* ZnMg₅O₆ [P3̄m1, trigonal], neutral V_{O} (site 1 of 3), supercell of 48 atoms: revPBE0 (remark: doubtful) calculated widest band gap in the vicinity of the Fermi level 2.925 eV